compound	system	theory	remark	ligand uptake energy (negative = exothermic) [eV]
HfF4(100) with one added HfF4 unit	reaction HfBr2* + F* + SiBr4(g) → HfBr3* + SiFBr3(g) at the added Hf atom (originally bonded to 6 F), 1.52 nm² supercell	r2SCAN+rVV10	not checked against measurements	-0.25
fluorinated monoclinic HfO2(-111), with 18.3 F per nm²	reaction Hf* + F* + Si(CH3)3(OCH3)(g) → Hf(OCH3)* + SiF(CH3)3(g) at a top Hf atom (originally bonded to already come out onto the surface, 6.3 Å from its site, and has 6 F), in a rebuilt form of the surface, 1.31 nm² cell	RPBE//r2SCAN+rVV10	not checked against measurements; includes a rearrangement of the surface; the surface has many rebuilt forms, and lower ones may exist; the surface is metastable, as it has a lower form	0.82
(10-10) LaCl3	reaction La* + Cl* + Hacac(g) → La(acac)* + HCl(g) at a top La atom (originally bonded to 8 Cl), 1.96 nm² supercell	r2SCAN+rVV10	not checked against measurements	-0.24
am-Al2O3 with 7.2 F per nm² of surface	reaction AlH2* + F* + SiH4(g) → AlH3* + SiH3F(g) at a top Al atom (originally bonded to 2 O and 2 F), 1.11 nm² supercell	HSE06-D3(BJ)//r2SCAN+rVV10	not checked against measurements; a state may be metastable; one patch of a glass that a learned potential made; the surface is metastable, as it has a lower form	1.35
fivefold-coordinated site on the α-AlF3 (01-12) surface	reaction Al(C2H5)* + F* + Zn(C2H5)2(g) → Al(C2H5)2* + ZnF(C2H5)(g) at a top Al atom (originally bonded to 5 F), 1.92 nm² supercell	RPBE//r2SCAN+rVV10	not checked against measurements; a state may be metastable	1.83
(01-12) InF3	reaction In* + F* + Hacac(g) → In(acac)* + HF(g) at a top In atom (originally bonded to 6 F), 1.17 nm² supercell	RPBE//r2SCAN+rVV10	not checked against measurements	0.37
fluorinated β-Ga2O3(010), with 11.6 F per nm²	reaction Ga(hfac)* + F* + Hhfac(g) → Ga(hfac)2* + HF(g) at a top Ga atom (originally bonded to 3 F and 2 O), 1.37 nm² cell	ωB97M-V//r2SCAN+rVV10	not checked against measurements; a state may be metastable; the surface is metastable, as it has a lower form	0.31
fluorinated (10-10) facet of wurtzite-phase ZnO carrying 11.9 F per square nanometre	reaction Zn* + CO(g) → Zn(CO)* at a top Zn atom (originally bonded to 4 F and 1 O), 1.34 nm² supercell	RPBE//r2SCAN+rVV10	not checked against measurements; the surface is metastable, as it has a lower form	0.21
β-phase ZrF4(-111)	reaction Zr* + F* + Ga(NMe2)3(g) → Zr(NMe2)* + GaF(NMe2)2(g) at a top Zr atom (originally bonded to 6 F), 1.80 nm² supercell	rev-vdW-DF2//r2SCAN+rVV10	not checked against measurements	0.08
bare (-111) surface of monoclinic ZrO2	reaction Zr(tfac)* + Htfac(g) → Zr(tfac)2* + H* (on O) (tfac = trifluoroacetylacetonate) at a top Zr atom (originally bonded to 6 O), 1.33 nm² supercell	rev-vdW-DF2//r2SCAN+rVV10	not checked against measurements; a state may be metastable; crowded by its periodic images	-1.67
fluorinated bixbyite In2O3(111), with 3.4 F per nm²	reaction InH* + F* + H2(g) → InH2* + HF(g) at a top In atom (originally bonded to 3 O and 3 F), 1.78 nm² cell	r2SCAN+rVV10	not checked against measurements; a state may be metastable	1.67
LaF3(0001)	reaction LaI* + F* + SiI4(g) → LaI2* + SiFI3(g) at a top La atom (originally bonded to 9 F), 1.33 nm² cell	rev-vdW-DF2//r2SCAN+rVV10	not checked against measurements	-0.54
bare anatase TiO2(101) surface	reaction Ti* + H(Me2amd)(g) → Ti(Me2amd)* + H* (on O) (Me2amd = N,N'-dimethylacetamidinate) at a top Ti atom (originally bonded to 5 O), 1.55 nm² supercell	HSE06-D3(BJ)//r2SCAN+rVV10	not checked against measurements; a state may be metastable	-1.15
(001) SnF4	reaction Sn(hfac)* + F* + Hhfac(g) → Sn(hfac)2* + HF(g) at a top Sn atom (originally bonded to 6 F), 1.65 nm² supercell	r2SCAN+rVV10	not checked against measurements	0.32
MgCl2(10-14)	reaction Mg(CH3CN)* + CH3CN(g) → Mg(CH3CN)2* at a top Mg atom (originally bonded to 5 Cl), 1.56 nm² cell	r2SCAN+rVV10	not checked against measurements; a state may be metastable	-0.64
β-phase ZrF4(100)	reaction Zr(C2H5)* + F* + C2H6(g) → Zr(C2H5)2* + HF(g) at a top Zr atom (originally bonded to 6 F), 1.54 nm² supercell	r2SCAN+rVV10	not checked against measurements	2.77